Calculated properties

crystal & symmetry & system & functional & remark & result \\
\hline
Ba3TaN3 & Cmcm & - & LAK & - & electron effective mass m* 0.45 m_0 \\
monoclinic Fe$_{2}$Y$_{5}$ & C2/c, monoclinic & (100) slab, film thickness 7.7 Å & vdW-DF2 & doubtful: it includes the strain energy of another functional's geometry & surface energy γ 0.93 J/m^2 \\
rhombohedral ZrScN$_{2}$ & R-3m, rhombohedral & O$_{N}$ defect, 1/14 substitution & DFT (LDA) & doubtful: it includes the strain energy of another functional's geometry & substitution energy -2.06 eV \\
monoclinic TiBaS$_{4}$ & C2/c, monoclinic & (110) slab, film thickness 12.7 Å & DFT-PBEsol & - & VBM depth below vacuum 4.82 eV \\
rhombohedral MgB & R-3m, rhombohedral & (11-20) slab, film thickness 4.7 Å & DFT-PBEsol & - & surface energy γ 1.71 J/m^2 \\
rhombohedral Ga$_{2}$Zn$_{3}$Se$_{6}$ & R3, rhombohedral & In$_{Zn}$ defect, 1/9 substitution & DFT-r2SCAN & - & substitution energy 1.58 eV \\
RbMnVBr6 & P312 & (11-20) surface, 10.0 Å film & vdW-DF-cx & - & highest spin moment of any atom 4.631 Bohr magnetons \\
Zr5Se5O3 & Cm & - & DFT-r2SCAN & - & volume per atom 20.6 Å³/atom \\